Calculated properties

Calculations on intermetallic Zr$_2$Ga$_3$Sn [Pmma] with r²SCAN yield a compression modulus of 100 GPa.
Calculations on Li$_2$CdCl$_4$ (lithium cadmium chloride) [Pbam] with r2SCAN+rVV10 yield a magnetization M of 0.00 μB/atom.
With GGA-PBE, we obtain for intermetallic CaSc$_4$Ga$_5$ [Cmcm] a heat of formation of -0.56 eV per atom.
Calculations on BaMg$_2$I$_6$ (barium magnesium iodide) [P$\bar{3}$1m] with r2SCAN+rVV10 yield a density of 4.29 g/cc and a decomposition energy (negative if stable) of 78 meV per atom.
Calculations on CaZnOSe [P6$_3$mc] (face: (1 1 6)) with r2SCAN, with faces that a learned potential relaxed and DFT didn't yield a 5 nm particle formation energy from slabs optimized with a machine learning potential rather than DFT of -1.884 eV per atom.
Calculations on La2Ru2Pb [Cmmm] (no spin) with r²SCAN yield a heat of formation of -0.37 eV per atom.
Calculations on Co$_2$FeSi (cobalt iron silicide) [Fm$\bar{3}$m] with r²SCAN yield a density of 7.63 g/cc, a decomposition energy (negative if stable) of -54 meV per atom, a cohesion energy of 5.11 eV per atom and a density of states at the Fermi level of 0.17 per eV per atom.
Calculations on HfO2: polar orthorhombic HfO2 with 1 N, 1 Y and 1 H added, and 1 Hf and 1 O removed, in charge state −1, structure d9deef with PBEsol yield an E − E$_{start}$ of -0.98 eV.
With r²SCAN, we obtain for Be$_4$P$_6$N$_{12}$S [Cm] a heat of formation of -0.60 eV per atom.
Calculations on a (110) slab of intermetallic Ir$_2$CuAl [Fm$\bar{3}$m] with r²SCAN yield an E$_{surf}$ of 2.24 J/m².
Calculations on AgMg2InTe4 [P21/m] with r²SCAN yield a volume of 30.1 Å³ per atom.
Calculations on ZrCl4 [Pca21] with r2SCAN+rVV10 yield a magnetization M of 0.00 μB/atom.